Within r²SCAN, Zn6TiO8 (Fm-3m) (uniaxially strained by -1.5% along [111]) is found to have a static dielectric constant of 24.9.

rock-salt RaSe (Fm-3m) was studied in PBEsol, where its static dielectric constant equals 13.9.